Computed values

Formula; Case; Method; Remark; Result
missing O atom near the interface of amorphous SiO2 with amorphous InGaZnO4; 3.3 Å deep in the a-InGaZnO4 layer measured from interface 1, bonded to 1 Ga, 1 In and 2 Zn; DFT-HSE06; "one site in one model; one charge is only metastable; the glass itself may hold the carrier; includes a wider rearrangement of the stack; this method missed its lab check"; "Fermi level above the amorphous InGaZnO4 VBM at which charge states +1 and 0 have equal formation energy 2.67 eV; CTL (+1/0) depth below the a-InGaZnO4 CBM -0.04 eV; Fermi level above the amorphous SiO2 VBM at which charge states +1 and 0 have equal formation energy 3.03 eV; CTL (+1/0) depth below the a-SiO2 CBM 4.44 eV"
O vacancy with 2 added H atoms near the amorphous HfO2/amorphous InGaZnO4 interface; z = 6.3 Å into amorphous InGaZnO4, with z = 0 at interface 1; DFT-HSE06; "one site in one model; a metastable level; the passivant doesn't stay bonded at the defect; includes a wider rearrangement of the stack; this method missed its lab check"; Fermi level above the amorphous InGaZnO4 VBM at which charge states +3 and +2 have equal formation energy 1.28 eV
O-deficient site (V_O) with added N close to the a-Al2O3/a-InGaZnO4 interface; z = 2.4 Å into amorphous InGaZnO4, with z = 0 at interface 1; DFT-HSE06; "one site in one model; a metastable level; the glass itself may hold the carrier; includes a wider rearrangement of the stack; this method missed its lab check"; Fermi level above the amorphous InGaZnO4 VBM at which charge states +1 and 0 have equal formation energy 2.11 eV